PBEsol on r2SCAN geometries gives ruthenium interstitial in amorphous MgAl<sub>2</sub>O<sub>4</sub> (charge state +4, E<sub>F</sub> at midgap, averaged over the lowest-energy site of each cell) (remark: not checked against measurements; a learned potential made the glass) a solution energy (against bulk Ru) of 6.56 eV and a solution energy (against a free Ru atom) of -1.21 eV.
r2SCAN+rVV10 gives the reaction Y-O-H* + SiMe3(NMe2) → Y-O-SiMe3* + HNMe2 (next cycle's ligand exchange; following O-H* + YCp3 → O-Y(C5H5)2* + CpH and then O-Y(C5H5)2* + H2O → O-Y(C5H5)(OH)* + CpH and then O-Y(C5H5)(OH)* + H2O → O-Y(OH)2* + CpH; the grafted Y is bonded to three O and one OH of the surface) on α-cristobalite SiO2(101) with 4.9 single silanols per nm² (1.63 nm² cell) (remark: not checked against measurements; a surface group had already gained or lost an atom, unlike in the equation; the reference surface relaxed to a lower form; the starting fragment isn't quite the equation's) an adsorption energy before reaction (negative if bound) of -0.87 eV, a reaction energy (from the separated reactants to the separated products) of -0.98 eV, a reaction energy (from the separated reactants to the separated products, at the best site found) of -1.03 eV, a reaction energy (from the separated reactants to the adsorbed products, before desorption) of -1.33 eV and a desorption energy of the gaseous product of 0.35 eV.
r2SCAN ΔSCF on r2SCAN+rVV10 geometries predicts that a surface As atom (bonded to H and 3 In; 0.4 Å below the adsorbate-free surface's top heavy atom) beside the adsorbed product of the step MeOH → OMe* + H* (MeOH dissociates at a bond to H) on pristine InAs (110) facet (surface concentration Γ = 0.64 nm⁻²) (remark: its lab check passed, but had no case like this; the product may have lower forms) has a core-level As 3d5/2 binding-energy shift (relative to the substrate's own line) of 0.63 eV, an initial-state part of the As 3d5/2 shift (relative to the substrate's own line) of 0.23 eV and a final-state (screening) part of the As 3d5/2 shift (relative to the substrate's own line) of 0.40 eV.
LC-ωPBE-D3(BJ)/SMD//B3LYP-D4 predicts that the cleavage of the Si–N bond in the cluster model Si(OSiH<sub>3</sub>)(NH<sub>2</sub>)<sub>2</sub>–NHSiH<sub>3</sub> of silicon oxynitride by OH⁻ and N(CH<sub>3</sub>)<sub>4</sub>⁺ in water (1 M pre-complexed etchant, +3 explicit H2O, associative route) (remark: this method missed its lab check) has a Gibbs energy of the reactant complex relative to the separated reactants (25 °C) of 25.8 kJ/mol, a Gibbs energy of the first transition state relative to the separated reactants (Si-O forms, 25 °C) of 50.6 kJ/mol, a Gibbs energy of the first intermediate relative to the separated reactants (adduct, 25 °C) of 9.4 kJ/mol, a Gibbs energy of the second transition state relative to the separated reactants (H transfer, 25 °C) of 49.9 kJ/mol, a Gibbs energy of the second intermediate relative to the separated reactants (adduct, 25 °C) of 47.4 kJ/mol and a Gibbs energy of the third transition state relative to the separated reactants (Si-N breaks, 25 °C) of 56.6 kJ/mol.
optB88-vdW//rev-vdW-DF2 gives the decomposition step of surface-bound cyclic C(CH<sub>2</sub>)CHCHCHCH to cyclic C(CH)CHCHCHCH plus adsorbed H on Ir(100) (remark: not checked against measurements) a reaction energy (each species adsorbed separately) of 0.23 eV.
rev-vdW-DF2//r2SCAN+rVV10 predicts that hydroxylated m-ZrO<sub>2</sub>(001) [7.5 bridging OH nm⁻², 0.9 OH nm⁻² → F] (lateral cell area of 1.07 nm²) has a shift of the vacuum level from the unmodified surface (against the potential deep in the slab) of 0.13 eV.
r2SCAN meta-GGA predicts that Mg on Si's site next to vanadium (V, which isn't a vacancy) on Si's site in 4H-SiC in P63mc (4H polytype, charge -1, Cs symmetry, local vibrational mode: the 3rd highest of 5, mostly of atoms other than the defect's Mg, in a phonon gap) (remark: its lab check passed, but had no case like this; the structure may be metastable in r2SCAN) has a harmonic wavenumber of 709 cm-1 and a harmonic wavenumber (²⁶Mg in place of ²⁴Mg at the defect's Mg) of 708 cm-1.
HSE06-D3//r2SCAN+rVV10 predicts that ZnEt2 adsorbed on Ge(100)-(2×1), with one SH and one H on each dimer, and every SH on the same side of the row (coverage 0.78 per nm², reacted: split into ZnC2H6S (with SH from the surface, unbound) and C2H5 (on Ge), 1 Zn-C bond opened) (remark: not checked against measurements; other products may be lower) has a reactive adsorption energy from the gas (negative if exothermic) of -1.25 eV.
ωB97M-V without VV10//ωB97X-D3(BJ) gives gaseous Te(tBu)Cl (name: (tert-butyl)chlorotellurium) a dipole moment of 2.79 D.
r2SCAN meta-GGA gives In migration by the vacancy mechanism in RuAl in Pm-3m (on Al's site, paired with a vacancy of Al) (remark: not checked against measurements; a structure wasn't relaxed in its final electronic state; the vacancy wasn't relaxed in its final electronic state; in the lowest pair an atom of Ru has filled the Al vacancy and left its own site empty) a solute-vacancy binding energy (positive if they attract) of 0.46 eV.
RPBE//r2SCAN+rVV10 gives the reaction HCl(g) → Cl(surface) + 1/2 H2(g) on initially bare ZrN(100), after adsorbing 7.2 Cl per nm² (0.84 nm² cell) (remark: not checked against measurements) a mean reaction energy (from zero up to this coverage) of -1.45 eV.
r2SCAN + T-matrix gives Ni on a lattice site (Ni<sub>C</sub>) in cubic diamond (carbon) (q = +2) (remark: not checked against measurements) a lowest resonant phonon-scattering frequency (sharp or broad, from the scattering phase shifts) of 7.4 THz.
r2SCAN with a full core hole predicts that an O atom (neighbours Ga at 1.82 Å (which has 4 O), Zn at 1.94 Å (4 O), In at 2.08 Å (5 O)) in amorphous In-Ga-Zn-O (In:Ga:Zn = 2:3:1) (pristine structure from quench run 8, 1 eV line broadening, absolute energy scale set by the measured peak of ZnO) (remark: such values missed their lab check; a learned potential made the glass) has an onset of the O K-edge absorption (where the cross-section reaches 0.25 Mb) of 531.83 eV, a centroid of the O K-edge absorption (over 528 to 548 eV) of 538.81 eV, a peak energy of the O K-edge absorption (1st of 5 peaks) of 533.7 eV, a peak energy of the O K-edge absorption (2nd of 5 peaks) of 535.6 eV, a peak energy of the O K-edge absorption (3rd of 5 peaks) of 538.6 eV and a peak energy of the O K-edge absorption (4th of 5 peaks) of 543.0 eV.
rev-vdW-DF2 predicts that the decomposition of adsorbed SiH<sub>3</sub>N(CH<sub>3</sub>)<sub>2</sub> to adsorbed SiH<sub>2</sub>N(CH<sub>3</sub>)<sub>2</sub> and adsorbed H on silicon-terminated C54 TiSi<sub>2</sub>(111) with 13.2 preadsorbed fluorine atoms per square nanometer (simulation cell of 1.36 nm² in the surface plane) (remark: the layer has a lower arrangement that the search missed; the barrier may be too high, as the path starts above the reactants' lowest state; the surface itself rearranges; counts from the reactant's rearranged layer; the top may be too high, as its layer is in a higher form than the reactant's; the search may have missed a lower arrangement of the layer; may include a further rebuilding of the surface; the layer is metastable) has a Si-H distance in the transition state (breaking bond) of 1.92 Å, a magnitude of the transition state's imaginary frequency (rigid slab) of 454 cm-1, a net Bader charge on the adsorbate in the transition state of -0.02 e and a zero-point correction to the forward barrier of -0.11 eV.
DLPNO-CCSD(T)/CBS//B3LYP-D4 plus ωB97M-V/SMD solvation predicts that the aqueous cleavage of the Mo-O bond of MoO2(OH)-OMoO2OH (a cluster model of MoO3) by F⁻ (3 further explicit waters, etchant at 1 mol/L, a path on which the metal first binds the new group) (remark: this method missed its lab check; the metal has fewer neighbors than in many solids, so may react far more easily than its film; the metal may hold too few waters; ωB97M-V's barriers on metals are below measured ones; forms with a further bridge, which can be much lower, were left out) has a Gibbs energy barrier at 25 °C (largest rise from the reactants or any minimum reached first) of 53.9 kJ/mol and a log10 of the Eyring rate per bond in s⁻¹ (25 °C, 1 mol/L of etchant) of 3.3.
HSE06-D3//r2SCAN+rVV10 gives SiMe3(NHSiMe3) adsorbed on Si(110), with one H on each top Si atom (molecular adsorbate, areal density 0.80 nm⁻²) (remark: not checked against measurements) an adsorption energy (negative if bound) of -0.59 eV.